DFT results

Compound & Space group & System & Method & Remark & Result \\
\hline
HfZrO4 & Pc & N on O's site next to Sr on Hf's site, polar orthorhombic phase, Hf and Zr in alternate (001) planes, charge 0, spin 1/2, on the O site with 2 Hf and 1 Zr at a mean 2.11 Å, about C1 symmetry, nucleus: O with 2 Hf at 1.99 to 2.18 Å and 1 Zr at 2.12 Å, 2.72 Å from the atom with the most spin & r2SCAN on HSE06 geometries & - & ¹⁷O quadrupole coupling constant 0.86 MHz; local spin population from Voronoi analysis 0.021 electrons \\
monoclinic zirconium dioxide & - & sulfur at the oxygen position, charge +1, spin 1/2, on the O site with 3 Zr at a mean 2.09 Å, about C1 symmetry, nucleus: O with 4 Zr at 2.14 to 2.33 Å, 2.95 Å from the atom with the most spin & r2SCAN on HSE06 geometries & this charge is never the stable one & ¹⁷O quadrupole coupling constant -0.78 MHz; local spin population from Voronoi analysis 0.015 electrons \\
corundum (aluminum oxide) & - & nitrogen at the oxygen position complexed with silicon at the aluminum position, charge +1, spin 1/2, about C1 symmetry, nucleus: O with 1 Si at 1.77 Å and 3 Al at 1.91 to 2.09 Å, 2.7 Å from the atom with the most spin & r2SCAN on HSE06 geometries & - & ¹⁷O quadrupole coupling constant -3.79 MHz; local spin population from Voronoi analysis 0.017 electrons \\
polar orthorhombic hafnia & Pca2$_{1}$ & scandium at the hafnium position complexed with silicon at the hafnium position, charge -2, spin 1/2, about C1 symmetry, nucleus: O with 1 Si at 1.70 Å and 2 Hf at 2.09 to 2.24 Å, 1.7 Å from the atom with the most spin & DD-PBE0 on HSE06 geometries & the electron may be partly the host's own; the sign means little, as η is near 1 & ¹⁷O quadrupole coupling constant -3.55 MHz \\
beta-Ga2O3 & C2/m & Hf on Ga's site next to a vacancy of Ga, charge 0, spin 1, on the Ga site with 4 O at a mean 1.84 Å and the Ga site with 4 O at a mean 1.84 Å, about C2h symmetry, nucleus: O with 2 Ga at 1.98 to 1.99 Å, with the most spin, mean of 2 alike & r2SCAN on HSE06 geometries & - & ¹⁷O quadrupole coupling constant -14.2 MHz; local spin population from Voronoi analysis 0.903 electrons \\
α-quartz silica & P3$_{2}$21 & tin at the silicon position complexed with tin at the silicon position, charge -1, spin 1/2, about C1 symmetry, nucleus: O with 1 Si at 1.59 Å and 1 Sn at 1.95 Å, 3.35 Å from the atom with the most spin & r2SCAN on HSE06 geometries & a lower, rearranged state exists & ¹⁷O quadrupole coupling constant -4.74 MHz; local spin population from Voronoi analysis 0.027 electrons \\